Computed values

According to GGA-PBEsol, Ca2MgSO6 (Fm-3m) has a min. optical phonon freq. at Γ (imag. as negative) of -153.8 cm⁻¹, an average high-frequency dielectric constant of 3.722, a n∞ (orientational average) of 1.929 and a ne − no of 0.000.